Simulation summary

## ferroelectric orthorhombic hafnium dioxide, Al_Hf–Sr_Hf center
HSE06 results
magnetic moment (q = -3): 0 Bohr magnetons